BiPb, (010) film, roughly 13 angstroms thick, using the ordered phase's crystallographic axes, outermost lead atoms replaced by tin | DFT (PBE) | N(E) within ~0.2 eV of EF: 0.496 states/eV per atom
LiNiAl2 (Fm-3m), (110) surface, 6.2 Å film | DFT (PBEsol) | N(E) within ~0.2 eV of EF: 0.419 states/eV per atom
rock-salt ZrN (Fm-3m) | DFT (PBEsol) | N(E) within ~0.2 eV of EF: 0.329 states/eV per atom | ⟨vF⟩: 10.30 10⁵ m/s
Al3Ag (C2/m, #12) | DFT (PBE) | N(E) within ~0.2 eV of EF: 0.315 states/eV per atom
TiVO4 (Cmmm), (100) surface, 12.9 Å film | DFT (PBEsol) | N(E) within ~0.2 eV of EF: 0.294 states/eV per atom | spin polarisation in the vicinity of the Fermi level: 95.57 % | maximum spin magnetic moment on a single atom: 0.942 μ_B
Cd2EuAs2 (P-3m1, #164) | r2SCAN meta-GGA (remark: doubtful) | N(E) within ~0.2 eV of EF: 0.093 states/eV per atom | spin polarisation in the vicinity of the Fermi level: 79.88 %
FeCo (010) (Cmmm, #65), 4.0 Å thick film | DFT (PBE) | N(E) within ~0.2 eV of EF: 0.871 states/eV per atom | spin polarisation in the vicinity of the Fermi level: -66.42 % | maximum spin magnetic moment on a single atom: 2.754 μ_B
β1-AlCu3 (110), 4.1 Å thick film | DFT-LDA | N(E) within ~0.2 eV of EF: 0.410 states/eV per atom